Computed values

SrSbPO6 (P312) | PBEsol | low-frequency dielectric constant 10
HfZr2PbO8 (I-42m), at 2.5 GPa | PBEsol | low-frequency dielectric constant 57
Li4TiSnO6 (C2/m) | r2SCAN | low-frequency dielectric constant 19
rhombohedral perovskite LaGaO3, +1.2% (0001) biaxial strain | PBEsol | low-frequency dielectric constant 35 [observed: unstrained LaGaO3 (phase not stated): static permittivity 26 (single crystal, at 500 GHz)]